DFT results

According to r2SCAN+rVV10, C15H10AgN5O4 (P21) has a m*h,a of 2.1 m₀.
According to r2SCAN+U+rVV10, cadmium manganese chloride (CdMn₅Cl₁₂) (C2/m) has an effective mass of holes in the b direction of 2.0 m₀ and a m*h,a of 2.0 m₀.
According to DFT-r2SCAN, tsumgallite (GaO(OH)) has an effective mass of holes in the b direction of 4.3 m₀, a m*h,a of 4.4 m₀ and a hole effective mass along the c axis of 4.6 m₀.
At the DFT-r2SCAN level, PmZnSbO (P4/nmm) shows a mh* (ab plane) of 0.24 m₀ and a hole effective mass along the c axis of 1.9 m₀.
According to DFT-r2SCAN, SrNbO2N (I4/mcm) has a mh* (ab plane) of 2.5 m₀ and a hole effective mass along the c axis of 0.15 m₀.
According to DFT-r2SCAN, Y4Ti2Nb2O15 (Imm2) has an effective mass of holes in the b direction of 1.9 m₀, a m*h,a of 2.9 m₀ and a hole effective mass along the c axis of 4.4 m₀.
At the r2SCAN+U level, thallium manganese indium oxide (TlMnIn₂O₆) (P1) shows a hole eff. mass (25° from [11̄1̄]) of 2.0 m₀, an effective mass of holes at 10° to the ac-plane normal of 7.3 m₀ and a mh* (5° from a) of 8.2 m₀.
According to r2SCAN+rVV10, cesium strontium bromide (Cs₄Sr₃Br₁₀) (I4/mmm) has a mh* (ab plane) of 4.8 m₀ and a hole effective mass along the c axis of 5.1 m₀.
According to r2SCAN+rVV10, PdN₂O₂ (R3̄m) has a mh* (ab plane) of 4.7 m₀ and a hole effective mass along the c axis of 37 m₀.
According to r2SCAN+U, Sr₃Ca₅Mn₅Ti₃O₂₄ (P1) has an effective mass of holes at 3° to the ac-plane normal of 3.1 m₀, a mh* (6° from a) of 4.3 m₀ and a m* of holes at 6° from the normal to (001) of 7.6 m₀.
According to DFT-r2SCAN, potassium vanadium fluoride (KVF₆) (R3̄) has a mh* (ab plane) of 7.6 m₀ and a hole effective mass along the c axis of 15 m₀.
According to r2SCAN+rVV10, C₆H₁₂N₅NaO₅ (P1̄) has an effective mass of holes in the b direction of 4.2 m₀.
At the r2SCAN+U level, Cs₂CrH₄F₁₀ (P2₁/c) shows a mh at 13° to [001] of 46 m₀.
At the r2SCAN+U level, MnV4O12 (C2) shows an effective mass of holes at 18° to the bc-plane normal of 11 m₀.
According to DFT-r2SCAN, lithium tantalum niobium oxide (Li₂TaNbO₆) (P4mm) has a mh* (ab plane) of 2.6 m₀ and a hole effective mass along the c axis of 1.1 m₀.
According to r2SCAN+rVV10, CsSmSiS₄ (P2₁2₁2₁) has an effective mass of holes in the b direction of 0.83 m₀ and a m*h,a of 3.6 m₀.
At the DFT-r2SCAN level, BaZn₂(SeO₃)₂Cl₂ (R3̄m) shows a mh* (ab plane) of 10 m₀ and a hole effective mass along the c axis of 0.64 m₀.
According to r2SCAN+U, barium lanthanum titanium oxide (BaLa₃Ti₄O₁₂) (P1) has a hole eff. mass (13° from [110]) of 3.1 m₀, a hole eff. mass (12° from [11̄0]) of 4.0 m₀ and a m* of holes at 2° from the normal to (001) of 17 m₀.
At the r2SCAN+rVV10 level, cesium rubidium neptunium chloride (CsRbNpCl₆) (P3̄1c) shows a hole effective mass along the c axis of 13 m₀.
According to DFT-r2SCAN, barium silver fluoride (Ba₂AgF₈) (Immm) has a m*h,a of 11 m₀, an effective mass of holes in the b direction of 11 m₀ and a hole effective mass along the c axis of 14 m₀.
At the DFT-r2SCAN level, lead bismuth fluoride (PbBi₂F₈) (C2/m) shows a hole eff. mass (15° from [101̄]) of 1.7 m₀, an effective mass of holes in the b direction of 2.4 m₀ and a hole eff. mass (13° from [101]) of 2.6 m₀.
At the DFT-r2SCAN level, potassium barium beryllium fluoride (K₂BaBe₂F₈) (R3̄m) shows a mh* (ab plane) of 13 m₀.
At the r2SCAN+rVV10 level, mercury sulfide (Hg₃S₂) (Fdd2) shows a hole effective mass along the c axis of 0.48 m₀, an effective mass of holes in the b direction of 0.62 m₀ and a m*h,a of 1.7 m₀.
According to r2SCAN+rVV10, C2H6ClN5O4 (P-1) has a mh* (10° from a) of 8.0 m₀ and a m* of holes at 16° from the normal to (001) of 27 m₀.
At the r2SCAN+rVV10 level, rubidium arsenide (Rb₃As) (P6₃/mmc) shows a mh* (ab plane) of 2.2 m₀ and a hole effective mass along the c axis of 3.4 m₀.
At the r2SCAN+rVV10 level, C₉H₆O₂ (P1̄) shows an effective mass of holes at 8° to the bc-plane normal of 1.7 m₀ and an effective mass of holes in the b direction of 4.7 m₀.
At the r2SCAN+rVV10 level, C₂₆H₃₀N₁₂O₈ (P1̄) shows a mh* (5° from a) of 6.8 m₀ and a mh at 10° to [001] of 29 m₀.
According to DFT-r2SCAN, strontium magnesium silicide (SrMgSi) (P6₃/mmc) has a mh* (ab plane) of 1.1 m₀ and a hole effective mass along the c axis of 0.070 m₀.
According to r2SCAN+U+rVV10, indium vanadium fluoride (InVF₃) (C2/m) has an effective mass of holes in the b direction of 2.0 m₀ and a hole effective mass along the c axis of 10 m₀.
According to DFT-r2SCAN, Ca2ZnIrO6 (C2/m) has a m* of holes at 13° from the normal to (001) of 1.4 m₀, an effective mass of holes in the b direction of 1.4 m₀ and a mh* (13° from a) of 2.2 m₀.
According to DFT-r2SCAN, pseudowollastonite-type YSiO₂N (C2/c) has a mh at 8° to [001] of 3.5 m₀, an effective mass of holes at 8° to the bc-plane normal of 9.4 m₀ and an effective mass of holes in the b direction of 34 m₀.
According to r2SCAN+U, sodium indium chromium oxide (Na₂InCrO₄) (P2/m) has an effective mass of holes in the b direction of 4.0 m₀ and a hole eff. mass (7° from [101]) of 18 m₀.